Relaxed structures from a DFT study of the reaction Se-Se + HF → Se-F + H-Se of one molecule with one Se-Se bond in amorphous As2Se3

They can include metastable forms, forms that only their symmetry keeps from distorting, and reference structures, such as a clean host or a free molecule. Many lattices were held, and may come from another functional. Learned potentials proposed many of the starting structures, and made any amorphous part.

A cell of the film after the gas was taken out (42 As and 63 Se atoms), relaxed in r2SCAN+rVV10:
105
Lattice="14.5359 -0.3876 0.4641 -0.3827 14.5631 0.4318 0.491 0.4593 14.5734" pbc="T T T"
Se 4.614 5.913 0.4
As 11.531 2.129 0.494
As 1.616 10.402 0.485
Se 1.353 1.624 0.674
As 2.378 14.223 0.839
As 7.305 1.1 1.213
Se 1.548 8.069 1.166
Se 8.772 12.909 1.401
As 6.513 12.025 1.489
Se 11.398 6.725 1.614
Se 5.922 2.889 2.068
As 5.937 8.55 2.053
As 12.961 5.01 2.34
As 12.741 8.646 2.307
Se 3.074 11.078 2.331
As 9.24 3.736 2.517
Se 1.912 4.846 2.513
Se 10.853 10.178 2.497
Se 7.712 6.982 2.571
Se 5.541 13.924 2.647
As 4.242 5.466 2.742
As 12.615 11.884 2.721
As 2.172 2.393 2.787
Se 8.814 1.415 3.078
Se 11.503 3.374 3.363
Se 6.646 10.475 3.367
Se 4.185 7.764 3.546
Se 11.611 13.806 3.7
As 1.329 10.835 3.978
Se 0.148 2.167 4.062
Se 0.772 13.152 4.486
Se 13.37 8.243 4.601
As 7.023 6.43 4.833
As 11.388 7.086 5.36
As 1.042 3.971 5.45
Se 8.785 4.9 5.453
Se 8.089 8.429 5.695
Se 9.293 11.435 5.677
Se 2.762 10.238 5.84
As 4.944 12.497 5.841
Se 3.152 2.836 6.011
Se 6.816 14.036 5.998
Se 10.337 0.131 6.113
Se 12.496 5.031 6.055
As 12.188 13.808 6.056
Se 1.163 6.971 6.465
As 11.55 11.434 6.496
As 1.228 13.513 6.799
Se 4.583 6.014 7.016
Se 10.628 2.249 7.054
Se 3.539 14.032 7.095
As 7.97 12.477 7.433
Se 5.98 11.043 7.519
Se 11.21 8.038 7.57
Se 8.359 5.391 7.711
As 1.676 11.268 7.702
Se 14.134 9.694 7.837
As 8.809 7.802 7.887
Se 14.488 3.224 8.027
As 13.746 5.531 8.039
Se 5.551 2.344 8.116
As 2.591 6.515 8.311
As 3.237 3.09 8.411
As 5.741 7.336 8.684
Se 11.293 12.013 8.812
Se 3.656 8.654 8.902
Se 1.803 1.198 9.163
As 10.554 1.861 9.445
As 12.81 10.315 9.734
Se 11.366 4.103 9.78
Se 6.472 14.029 9.773
Se 5.521 5.47 10.188
As 7.822 10.818 10.188
As 6.381 1.635 10.256
Se 8.494 2.859 10.294
Se 0.383 4.62 10.803
Se 14.321 11.849 10.912
As 1.785 9.426 10.994
As 1.041 2.321 11.212
Se 9.845 10.06 11.3
Se 8.902 6.519 11.53
Se 6.437 9.284 11.502
Se 3.285 11.303 11.569
As 3.938 0.678 11.676
As 7.071 12.74 11.71
Se 3.264 3.028 11.797
Se 12.537 13.082 11.813
As 12.574 4.227 11.917
Se 2.796 7.581 12.096
As 6.618 6.11 12.221
Se 9.158 13.798 12.253
Se 12.228 2.001 12.694
As 8.466 8.606 12.678
Se 6.801 3.833 12.945
Se 14.598 9.171 13.254
Se 1.687 14.214 13.356
Se 5.278 0.678 13.71
Se 4.08 10.701 13.657
As 1.018 7.59 13.77
As 12.055 11.787 13.811
As 9.532 12.106 13.922
As 5.082 3.935 14.656
Se 10.14 4.07 14.721
Se 13.843 4.169 14.906
Se 12.917 13.536 15.198

A cell of the film with the gas or its products, at a minimum along the reaction's path (42 As, 1 F, 1 H and 63 Se atoms), relaxed in r2SCAN+rVV10:
107
Lattice="14.635 -0.0197 0.0833 -0.0248 14.6683 -0.4297 0.09 -0.4382 14.8518" pbc="T T T"
As 2.045 4.803 -0.13
Se 5.531 12.15 -0.037
As 10.485 9.712 0.103
Se 4.191 5.782 0.425
Se 2.276 13.603 0.512
As 3.323 11.436 0.618
Se 11.927 11.552 0.618
Se 13.692 10.002 0.81
Se 7.624 0.544 1.054
As 6.972 10.762 1.35
As 9.279 13.563 1.269
As 10.385 2.082 1.853
Se 12.695 6.554 1.911
As 10.291 6.727 1.879
Se 12.529 3.138 2.234
Se 6.021 3.334 2.221
Se 0.942 7.934 2.328
Se 10.086 9.092 2.424
Se 0.297 1.059 2.536
As 13.314 8.716 2.833
As 1.896 14.087 2.83
Se 8.121 12.234 2.903
Se 0.505 12.11 3.019
Se 5.16 14.53 3.037
Se 6.748 7.261 3.097
Se 10.614 0.157 3.317
As 7.045 1.396 3.256
Se 2.764 3.18 3.488
Se 10.071 5.656 4.021
As 2.14 9.267 3.971
As 4.847 4.187 4.168
Se 14.371 4.842 4.533
As 7.665 5.551 4.532
As 12.621 3.183 4.619
As 13.841 1 4.767
As 7.487 8.855 4.79
Se 12.336 11.857 4.805
Se 3.031 7.274 5.011
As 4.017 0.785 5.36
As 0.025 12.037 5.364
As 1.623 3.865 5.542
Se 5.58 10.006 5.663
Se 0.579 9.685 5.763
Se 5.587 2.599 5.852
Se 11.08 8.599 6.069
Se 9.227 11.661 6.314
Se 4.85 13.628 6.339
Se 0.741 1.773 6.352
As 9.59 2.486 6.372
Se 7.725 7.089 6.43
Se 8.288 0.402 6.479
As 3.944 8.605 6.809
As 11.428 10.855 6.802
As 11.839 -0.082 7.033
As 12.544 5.475 7.463
As 9.603 13.748 7.534
Se 8.317 3.977 7.796
As 12.613 7.893 7.789
Se 5.222 6.898 7.952
Se 11.213 2.028 8.071
Se 0.189 5.363 8.234
Se 3.423 13.44 8.2
As 3.697 4.283 8.429
Se 13.225 13.822 8.397
As 6.779 2.315 8.67
Se 5.569 10.744 8.968
As 7.567 9.413 9.239
Se 11.31 6.519 9.254
Se 3.27 6.457 9.382
As 7.116 13.781 9.369
Se 2.247 2.637 9.544
As 14.6 3.349 9.639
Se 5.583 4.027 9.917
As 9.144 11.242 9.943
As 4.838 0.152 10.051
Se 1.799 9.625 10.183
As 11.643 13.942 10.245
Se 8.041 1.27 10.432
As 12.469 10.436 10.643
F 9.907 3.72 10.791
As 0.317 7.835 10.992
Se 7.958 6.369 11.171
Se 4.92 11.168 11.196
H 10.355 4.403 11.305
Se 6.791 8.426 11.289
Se 10.28 9.781 11.448
Se 7.924 12.751 11.39
Se 12.525 1.296 11.67
Se 12.892 12.537 11.74
Se 14.46 4.143 11.949
As 3.465 9.325 11.868
Se 4.018 -0.303 12.25
As 2.033 5 12.259
Se 13.418 9.122 12.401
As 3.841 2.08 12.606
Se 11.17 5.66 12.801
As 10.556 1.803 12.98
Se 1.384 7.204 13.053
As 8.971 6.715 13.315
Se 2.273 10.841 13.342
As 5.81 4.771 13.422
Se 6.034 2.396 13.571
Se 11.453 3.764 14.14
Se 8.511 10.393 14.302
Se 2.452 2.002 14.567
Se 7.862 5.023 14.66
Se 11.441 0.495 14.8

A cell of the film with the gas or its products, at a minimum along the reaction's path (42 As, 1 F, 1 H and 63 Se atoms), relaxed in r2SCAN+rVV10:
107
Lattice="14.635 -0.0197 0.0833 -0.0248 14.6683 -0.4297 0.09 -0.4382 14.8518" pbc="T T T"
Se 5.578 11.957 -0.228
As 2.311 5.006 -0.064
Se 11.54 0.376 0.074
As 10.495 9.472 0.09
Se 4.454 6.094 0.292
As 3.352 11.308 0.423
Se 11.921 11.352 0.499
Se 2.355 13.496 0.538
Se 13.74 9.875 0.751
Se 7.718 0.538 1.075
As 6.93 10.582 1.262
As 9.252 13.428 1.338
As 10.678 1.784 1.841
Se 12.69 6.437 1.794
As 10.296 6.589 2
Se 6.122 3.469 2.217
Se 12.788 2.887 2.311
Se 0.976 7.8 2.293
Se 10.16 8.985 2.441
Se 0.621 0.922 2.765
As 13.338 8.567 2.757
Se 7.95 12.074 2.872
As 2.082 13.777 2.901
Se 0.473 11.974 3.044
Se 6.912 7.166 3.103
As 7.115 1.485 3.23
Se 10.619 -0.108 3.433
Se 5.257 -0.05 3.389
Se 2.788 3.48 3.507
As 2.117 9.206 3.909
As 4.951 4.321 4.176
Se 10.22 5.634 4.207
As 7.794 5.525 4.648
As 12.77 2.897 4.678
Se 14.262 4.805 4.691
As 7.588 8.837 4.759
Se 3.151 7.256 4.896
Se 12.404 11.876 4.934
As 14.261 0.903 5.033
As 3.961 0.876 5.201
As 0.118 11.888 5.412
Se 5.647 10.009 5.523
As 1.685 4.105 5.603
Se 0.557 9.499 5.725
Se 5.51 2.651 5.837
Se 11.144 8.638 6.156
Se 9.277 11.726 6.221
As 9.564 2.524 6.332
Se 4.712 13.756 6.284
Se 8.251 0.449 6.457
Se 7.756 7.137 6.479
Se 1.033 1.984 6.56
As 3.998 8.632 6.682
As 11.425 10.908 6.906
As 11.836 -0.017 6.981
As 12.466 5.433 7.463
As 9.603 13.801 7.481
Se 8.282 4.007 7.755
Se 5.203 6.905 7.886
As 12.544 7.843 7.926
Se 11.186 2.084 8.04
Se 3.289 13.663 8.155
Se 13.24 13.937 8.355
As 3.565 4.265 8.482
Se 14.656 5.351 8.529
As 6.723 2.343 8.62
Se 5.458 11.015 8.737
Se 10.923 6.422 9.09
As 7.456 9.688 9.064
Se 3.19 6.511 9.265
As 7.067 13.85 9.289
As 9.119 11.429 9.826
Se 2.181 2.783 9.866
As 14.501 3.404 9.948
Se 5.531 4.066 9.864
As 4.83 0.296 9.974
Se 1.587 9.655 10.041
As 11.65 13.93 10.198
Se 7.97 1.329 10.406
Se 7.695 6.689 10.645
As 12.488 10.484 10.577
Se 4.654 11.402 10.918
As 0.266 7.839 11.037
Se 6.693 8.774 11.127
Se 10.206 4.679 11.163
Se 10.243 9.909 11.287
Se 7.848 12.822 11.327
Se 12.295 1.355 11.649
As 3.384 9.448 11.612
Se 12.967 12.58 11.679
F 9.102 3.472 12.042
Se 14.428 4.318 12.214
Se 4.2 -0.068 12.259
As 2.053 5.135 12.33
As 9.337 6.651 12.348
Se 13.306 9.132 12.376
As 4.123 2.311 12.662
Se 1.469 7.375 13.073
As 5.948 5.024 13.209
Se 2.274 10.949 13.162
As 10.506 1.309 13.274
Se 6.334 2.689 13.576
Se 8.013 5.781 14.217
Se 11.197 3.366 14.342
H 9.826 3.935 14.28
Se 8.541 10.143 14.257
Se 2.781 2.212 14.659

A cell of the film after the reaction (42 As, 1 F, 1 H and 63 Se atoms), relaxed in r2SCAN+rVV10:
107
Lattice="14.635 -0.0197 0.0833 -0.0248 14.6683 -0.4297 0.09 -0.4382 14.8518" pbc="T T T"
Se 5.578 11.909 -0.264
As 2.315 5.015 -0.062
Se 11.512 0.387 0.082
As 10.518 9.479 0.077
Se 4.457 6.106 0.288
As 3.353 11.297 0.421
Se 11.929 11.364 0.523
Se 2.379 13.494 0.554
Se 13.751 9.886 0.758
Se 7.709 0.536 1.078
As 6.937 10.551 1.237
As 9.238 13.416 1.333
Se 12.698 6.43 1.745
As 10.66 1.776 1.869
As 10.308 6.572 1.983
Se 6.12 3.468 2.216
Se 12.787 2.855 2.318
Se 0.99 7.788 2.27
Se 10.17 8.969 2.42
As 13.348 8.544 2.742
Se 0.636 0.912 2.778
Se 7.932 12.051 2.855
As 2.099 13.771 2.917
Se 10.576 14.533 3.009
Se 6.931 7.162 3.1
Se 0.487 11.97 3.064
As 7.125 1.491 3.233
Se 5.273 -0.049 3.404
Se 2.794 3.488 3.511
As 2.129 9.194 3.889
As 4.959 4.324 4.18
Se 10.245 5.641 4.201
As 7.818 5.521 4.638
As 12.777 2.889 4.684
Se 14.262 4.804 4.691
As 7.607 8.831 4.76
Se 3.181 7.247 4.864
As 14.276 0.902 5.046
Se 12.432 11.879 4.959
As 3.969 0.879 5.208
As 0.147 11.861 5.434
Se 5.665 10.003 5.521
As 1.687 4.115 5.606
Se 0.565 9.463 5.704
Se 5.516 2.657 5.843
Se 11.16 8.643 6.164
Se 9.294 11.736 6.193
As 9.564 2.534 6.342
Se 4.716 13.763 6.294
Se 8.25 0.459 6.46
Se 7.769 7.126 6.475
Se 1.042 1.994 6.569
As 4.007 8.622 6.661
As 11.427 10.914 6.92
As 11.84 -0.006 6.992
As 12.474 5.436 7.466
As 9.603 13.801 7.472
Se 8.283 4.015 7.767
Se 5.206 6.898 7.877
As 12.557 7.845 7.934
Se 11.183 2.091 8.051
Se 3.285 13.679 8.158
Se 13.226 13.945 8.377
As 3.563 4.261 8.489
Se 14.66 5.348 8.54
As 6.726 2.348 8.626
Se 5.438 11.014 8.729
Se 10.931 6.428 9.096
As 7.431 9.68 9.051
Se 3.196 6.514 9.258
As 7.064 13.85 9.284
As 9.101 11.417 9.803
Se 2.18 2.786 9.883
Se 5.53 4.068 9.872
As 4.832 0.303 9.979
As 14.498 3.401 9.959
Se 1.569 9.658 10.042
As 11.616 13.951 10.203
Se 7.974 1.325 10.406
Se 7.694 6.69 10.635
As 12.475 10.496 10.574
Se 4.64 11.403 10.913
As 0.242 7.848 11.042
Se 6.675 8.768 11.117
Se 10.217 4.689 11.164
Se 10.23 9.893 11.255
Se 7.845 12.812 11.316
As 3.366 9.455 11.614
Se 12.267 1.369 11.667
Se 12.913 12.592 11.695
F 9.094 3.487 12.027
Se 14.421 4.317 12.224
Se 4.207 -0.061 12.264
As 2.043 5.146 12.333
As 9.338 6.666 12.337
Se 13.291 9.154 12.38
As 4.129 2.318 12.666
Se 1.447 7.383 13.078
As 5.947 5.034 13.204
Se 2.263 10.958 13.168
As 10.471 1.322 13.286
Se 6.341 2.7 13.577
Se 8.01 5.802 14.207
Se 8.556 10.133 14.24
H 9.781 3.948 14.28
Se 11.148 3.374 14.369
Se 2.785 2.221 14.662

A cell of the film after the gas was taken out (42 As and 63 Se atoms), relaxed in r2SCAN+rVV10:
105
Lattice="14.635 -0.0197 0.0833 -0.0248 14.6683 -0.4297 0.09 -0.4382 14.8518" pbc="T T T"
Se 5.564 11.834 -0.191
As 1.932 4.788 -0.094
Se 7.428 6.141 -0.134
As 10.536 9.532 0.103
Se 3.995 5.9 0.546
Se 2.472 13.677 0.497
As 3.318 11.419 0.585
Se 11.898 11.441 0.583
Se 13.719 9.961 0.839
Se 7.506 0.454 1.099
As 6.952 10.505 1.308
As 9.138 13.425 1.293
As 10.36 1.858 1.784
Se 12.694 6.491 1.809
As 10.298 6.598 2.007
Se 12.441 3.059 2.115
Se 6.094 3.427 2.29
Se 0.968 7.887 2.29
Se 0.375 1.103 2.447
Se 10.122 8.988 2.43
As 13.324 8.615 2.82
As 1.969 14.151 2.796
Se 7.975 12.042 2.887
Se 0.571 12.168 2.935
Se 10.497 -0.009 3.345
As 7.095 1.447 3.286
Se 6.862 7.194 3.291
Se 2.83 3.171 3.52
Se 5.24 -0.067 3.573
As 2.168 9.264 3.902
As 4.88 4.232 4.226
Se 10.228 5.746 4.258
Se 14.339 4.781 4.419
As 12.593 3.123 4.505
As 13.841 0.96 4.627
As 7.82 5.532 4.746
Se 12.401 11.972 4.811
As 7.601 8.829 4.943
Se 3.071 7.296 4.978
As 0.116 12.085 5.286
As 4.099 0.858 5.479
As 1.564 3.835 5.511
Se 0.601 9.715 5.674
Se 5.659 10.003 5.686
Se 5.685 2.674 5.917
Se 11.058 8.74 6.091
Se 0.677 1.73 6.277
Se 9.301 11.861 6.267
Se 4.914 13.682 6.422
Se 8.375 0.586 6.577
As 9.636 2.69 6.577
Se 7.79 7.086 6.626
As 3.962 8.63 6.784
As 11.472 10.995 6.811
As 11.925 0.073 7.056
As 12.408 5.539 7.497
As 9.709 13.884 7.574
As 12.654 7.964 7.725
Se 5.162 6.895 7.979
Se 8.377 4.098 8.108
Se 11.308 2.143 8.199
Se 0.077 5.318 8.17
Se 3.448 13.51 8.255
Se 13.382 13.911 8.332
As 3.585 4.229 8.427
As 6.768 2.402 8.788
Se 5.582 10.891 8.906
As 7.558 9.521 9.182
Se 3.126 6.442 9.276
Se 11.386 6.714 9.33
As 7.202 13.856 9.403
Se 2.108 2.65 9.595
As 14.478 3.404 9.716
As 9.216 11.28 9.888
Se 5.431 4.046 9.979
As 4.912 0.198 10.085
Se 1.83 9.628 10.156
As 11.815 13.821 10.194
Se 7.988 1.366 10.586
As 12.538 10.325 10.601
Se 7.673 6.45 11.049
As 0.409 7.794 10.991
Se 4.927 11.282 11.138
Se 6.782 8.633 11.262
Se 10.312 9.787 11.393
Se 8.03 12.762 11.384
Se 12.541 1.182 11.694
Se 13.093 12.421 11.654
As 3.504 9.411 11.848
Se 14.372 4.313 11.993
Se 10.159 4.573 11.988
Se 4.201 -0.199 12.327
As 2.009 4.982 12.301
Se 13.444 9.016 12.381
As 3.921 2.181 12.626
As 10.541 1.377 13.046
As 9.05 6.483 12.994
Se 1.533 7.245 13.047
Se 2.265 10.895 13.312
As 5.568 5.048 13.483
Se 6.059 2.706 13.626
Se 11.112 3.558 13.899
Se 8.529 10.111 14.277
Se 2.506 2.018 14.571
Se 11.47 0.129 14.871

A cell of the film with the gas or its products, at a minimum along the reaction's path (42 As, 1 F, 1 H and 63 Se atoms), relaxed in r2SCAN+rVV10:
107
Lattice="14.1079 -0.1771 -0.0477 -0.1862 14.6482 0.2747 -0.0532 0.2652 14.6009" pbc="T T T"
Se 14.015 5.772 0.584
As 3.217 11.327 0.573
As 10.886 12.717 0.732
As 9.701 6.475 0.771
Se 2.104 6.748 1.047
Se 4.338 9.219 1.041
Se 2.739 0.332 1.531
As 12.508 0.741 1.514
As 4.708 1.772 1.543
Se 8.611 0.817 1.653
Se 12.557 11.25 1.667
Se 10.872 8.302 1.796
As 0.362 12.905 2.023
Se 3.687 3.887 2.177
Se 5.791 6.266 2.25
Se 9.12 11.732 2.206
As 7.439 8.02 2.374
Se 1.733 10.949 2.436
Se 5.673 13.443 2.357
Se 13.777 2.475 2.592
Se 6.171 10.15 2.64
As 10.593 1.548 2.929
As 7.891 13.694 3.39
Se 11.177 5.146 3.506
As 12.288 7.291 3.533
As 7.438 5.028 3.609
As 1.124 1.251 3.974
F 7.239 10.709 4.158
As 4.24 13.518 4.307
Se -0.003 13.663 4.294
Se 4.245 1.284 4.536
Se 2.845 6.673 4.598
Se 8.102 7.172 4.555
Se 10.531 14.421 4.768
As 1.607 4.629 4.962
H 6.006 8.138 5.167
As 6.544 1.788 5.326
Se 11.169 8.524 5.305
Se -0.113 10.456 5.292
Se 6.179 4.2 5.498
Se 4.901 9.101 5.478
As 11.969 4.363 5.667
Se 13.93 5.751 5.943
Se 5.845 12.906 5.992
Se 0.015 1.716 6.117
Se 9.353 2.568 6.107
As 2.144 10.767 6.113
As 3.752 7.407 6.72
As 13.139 8.61 6.729
Se 2.92 3.978 6.843
As 10.87 0.899 6.923
Se 10.685 5.74 7.201
Se 8.658 10.832 7.3
As 10.995 11.532 7.414
As 1.995 1.811 7.46
As 4.508 14.158 7.583
Se 6.217 1.395 7.701
Se 2.207 9.002 7.748
Se 1.575 12.486 7.729
As 9.484 3.884 8.192
Se 9.035 14.207 8.334
Se 6.312 8.706 8.581
As 8.755 8.831 8.595
Se 12.068 9.76 8.6
As 13.571 4.063 8.893
Se 11.117 2.471 9.185
Se 1.094 6.103 9.307
Se 5.011 12.678 9.434
Se 0.929 2.364 9.517
As 10.542 12.734 9.52
Se 12.598 14.038 9.519
As 2.758 11.817 9.714
Se 6.104 4.436 10.383
Se 9.23 6.118 10.527
Se 3.844 7.352 10.495
Se 8.865 9.826 10.82
Se 1.833 13.812 10.78
As 6.146 8.114 10.886
Se 6.417 0.664 10.985
As 8.457 2.005 11.061
As 13.769 12.646 11.091
Se 12.816 4.347 11.167
As 4.059 5.14 11.493
As 0.684 5.908 11.646
Se 13.769 7.893 11.757
As 7.577 13.396 11.8
As 10.069 7.977 11.895
Se 9.664 0.141 12.008
Se 5.455 10.159 12.03
As 7.551 5.346 12.097
As 13.172 1.29 12.355
Se 1.2 2.393 13.083
Se 8.456 3.347 13.088
As 3.72 8.914 13.171
Se 13.302 13.618 13.3
Se 1.924 10.557 13.356
Se 10.037 11.626 13.495
As 2.645 0.578 13.656
Se 4.566 2.03 13.671
Se 4.978 5.796 13.657
Se 8.487 8.09 13.716
Se 11.322 5.899 13.826
As 12.863 7.809 13.98
Se 6.626 13.184 14.044
Se 11.761 2.14 14.145
As 2.886 4.977 14.659
As 7.878 11.25 14.741

A cell of the film after the reaction (42 As, 1 F, 1 H and 63 Se atoms), relaxed in r2SCAN+rVV10:
107
Lattice="14.1079 -0.1771 -0.0477 -0.1862 14.6482 0.2747 -0.0532 0.2652 14.6009" pbc="T T T"
Se 14.002 5.769 0.578
As 3.227 11.316 0.589
As 10.899 12.711 0.726
As 9.698 6.471 0.766
Se 4.34 9.201 1.045
Se 2.089 6.741 1.065
Se 2.756 0.319 1.526
As 12.514 0.739 1.512
As 4.714 1.773 1.538
Se 8.621 0.821 1.681
Se 12.572 11.242 1.656
Se 10.867 8.3 1.793
As 0.375 12.898 2.02
Se 3.676 3.877 2.18
Se 5.783 6.25 2.248
Se 9.133 11.726 2.203
As 7.439 7.995 2.359
Se 5.69 13.439 2.366
Se 1.74 10.943 2.452
Se 13.794 2.475 2.571
Se 6.188 10.131 2.63
As 10.611 1.548 2.945
As 7.904 13.682 3.4
Se 11.182 5.146 3.504
As 12.283 7.296 3.532
As 7.435 5.015 3.608
As 1.134 1.255 3.963
F 7.284 10.648 4.142
As 4.25 13.517 4.311
Se 0.005 13.669 4.286
Se 4.252 1.28 4.538
Se 8.102 7.162 4.545
Se 2.837 6.686 4.589
Se 10.556 14.415 4.78
As 1.599 4.642 4.954
H 6.005 8.141 5.161
As 6.549 1.785 5.332
Se 11.16 8.53 5.301
Se -0.124 10.468 5.3
Se 6.183 4.196 5.502
Se 4.905 9.108 5.478
As 11.964 4.367 5.67
Se 13.924 5.756 5.949
Se 5.852 12.904 5.997
Se 0.015 1.721 6.103
Se 9.358 2.565 6.106
As 2.138 10.769 6.111
As 3.75 7.411 6.71
As 13.13 8.614 6.728
Se 2.919 3.985 6.829
As 10.874 0.894 6.915
Se 10.677 5.742 7.201
Se 8.655 10.838 7.303
As 10.992 11.532 7.423
As 1.992 1.821 7.452
As 4.514 14.158 7.587
Se 6.219 1.398 7.707
Se 2.205 9.003 7.744
Se 1.583 12.491 7.729
As 9.479 3.882 8.195
Se 9.039 14.21 8.334
Se 6.301 8.715 8.581
As 8.745 8.833 8.594
Se 12.06 9.755 8.605
As 13.55 4.07 8.894
Se 11.11 2.483 9.203
Se 1.069 6.12 9.291
Se 5.016 12.674 9.436
Se 0.922 2.376 9.507
As 10.542 12.739 9.527
Se 12.599 14.041 9.519
As 2.76 11.821 9.716
Se 6.09 4.427 10.394
Se 9.211 6.113 10.523
Se 3.836 7.349 10.488
Se 8.856 9.825 10.82
Se 1.838 13.822 10.776
As 6.136 8.114 10.884
Se 6.417 0.66 10.991
As 8.453 2.009 11.068
As 13.775 12.653 11.091
Se 12.822 4.355 11.175
As 4.044 5.142 11.495
As 0.687 5.924 11.633
Se 13.768 7.906 11.758
As 7.584 13.396 11.803
As 10.062 7.971 11.886
Se 9.666 0.148 12.009
Se 5.443 10.154 12.038
As 7.538 5.345 12.103
As 13.172 1.298 12.355
Se 1.2 2.402 13.085
Se 8.446 3.35 13.098
As 3.704 8.912 13.175
Se 13.309 13.627 13.299
Se 1.917 10.566 13.377
Se 10.049 11.621 13.489
As 2.646 0.585 13.65
Se 4.567 2.041 13.668
Se 4.961 5.806 13.658
Se 8.484 8.086 13.711
Se 11.317 5.901 13.816
As 12.858 7.813 13.978
Se 6.636 13.179 14.046
Se 11.758 2.139 14.148
As 2.874 4.979 14.667
As 7.891 11.245 14.737
